First-principles data

Task: estimate the r2SCAN result for Y5Mo2O12 in C2/m.
Answer: αV/3 at 300 K (r2SCAN, full QHA) 7.2 ×10⁻⁶ K⁻¹ and fraction of the positive contribution to thermal expansion canceled by modes with negative Grüneisen parameters at 300 K (r2SCAN) 1 %

Q: What does r2SCAN give for Fe7Ga in I4/mmm?
A: The αV/3 at 300 K (r2SCAN, full QHA) is 13.7 ×10⁻⁶ K⁻¹ and the fraction of the positive contribution to thermal expansion canceled by modes with negative Grüneisen parameters at 300 K (r2SCAN) is 0.00 %.

Task: estimate the r2SCAN+rVV10 result for CaTh3N4 in Pm-3m.
Answer: αV/3 at 300 K (r2SCAN, full QHA) 6.8 ×10⁻⁶ K⁻¹ and fraction of the positive contribution to thermal expansion canceled by modes with negative Grüneisen parameters at 300 K (r2SCAN) 1 %

Q: What does r2SCAN give for zinc cyanamide in I-42d?
A: The αV/3 at 300 K (r2SCAN, full QHA) is 1.0 ×10⁻⁶ K⁻¹, the fraction of the positive contribution to thermal expansion canceled by modes with negative Grüneisen parameters at 300 K (r2SCAN) is 77 %, the lowest linear thermal expansion coefficient in any direction at 300 K (r2SCAN) is -5.6 ×10⁻⁶ K⁻¹ and the maximum coefficient of linear thermal expansion in any direction at 300 K (r2SCAN) is 4.3 ×10⁻⁶ K⁻¹.

Q: What does r2SCAN give for CaCo2Si2 in I4/mmm?
A: The αV/3 at 300 K (r2SCAN, full QHA) is 10.5 ×10⁻⁶ K⁻¹ and the fraction of the positive contribution to thermal expansion canceled by modes with negative Grüneisen parameters at 300 K (r2SCAN) is 0.00 %.

Q: What does r2SCAN give for Pt2Sc2O7 in Fd-3m?
A: The αV/3 at 300 K (r2SCAN, full QHA) is 7.6 ×10⁻⁶ K⁻¹ and the fraction of the positive contribution to thermal expansion canceled by modes with negative Grüneisen parameters at 300 K (r2SCAN) is 0.00 %.

Q: What does r2SCAN give for Li3Al2 in R-3m?
A: The αV/3 at 300 K (r2SCAN, full QHA) is 27.9 ×10⁻⁶ K⁻¹, the fraction of the positive contribution to thermal expansion canceled by modes with negative Grüneisen parameters at 300 K (r2SCAN) is 0.00 %, the lowest linear thermal expansion coefficient in any direction at 300 K (r2SCAN) is 21.5 ×10⁻⁶ K⁻¹ and the maximum coefficient of linear thermal expansion in any direction at 300 K (r2SCAN) is 33.2 ×10⁻⁶ K⁻¹.

Q: What does r2SCAN give for alpha-sodium metaaluminate in R-3m?
A: The αV/3 at 300 K (r2SCAN, full QHA) is 11.5 ×10⁻⁶ K⁻¹ and the fraction of the positive contribution to thermal expansion canceled by modes with negative Grüneisen parameters at 300 K (r2SCAN) is 0.00 %.

Q: What does r2SCAN give for AgZn2AlS4 in I-42m?
A: The αV/3 at 300 K (r2SCAN, full QHA) is 7.1 ×10⁻⁶ K⁻¹ and the fraction of the positive contribution to thermal expansion canceled by modes with negative Grüneisen parameters at 300 K (r2SCAN) is 8 %.

Task: estimate the r2SCAN result for γ-MoC in P-6m2.
Answer: αV/3 at 300 K (r2SCAN, full QHA) 4.1 ×10⁻⁶ K⁻¹, fraction of the positive contribution to thermal expansion canceled by modes with negative Grüneisen parameters at 300 K (r2SCAN) 0.00 %, lowest linear thermal expansion coefficient in any direction at 300 K (r2SCAN) 3.7 ×10⁻⁶ K⁻¹ and maximum coefficient of linear thermal expansion in any direction at 300 K (r2SCAN) 4.2 ×10⁻⁶ K⁻¹
When MoC (hexagonal) is measured, the linear thermal expansion coefficient is 5.76 10⁻⁶/K.

Q: What does r2SCAN give for Hf2TaSi2 in P4/mbm?
A: The αV/3 at 300 K (r2SCAN, full QHA) is 6.7 ×10⁻⁶ K⁻¹ and the fraction of the positive contribution to thermal expansion canceled by modes with negative Grüneisen parameters at 300 K (r2SCAN) is 0.00 %.

Task: estimate the r2SCAN result for Mn3Co8Si5 in Pm-3m.
Answer: αV/3 at 300 K (r2SCAN, full QHA) 9.0 ×10⁻⁶ K⁻¹ and fraction of the positive contribution to thermal expansion canceled by modes with negative Grüneisen parameters at 300 K (r2SCAN) 0.00 %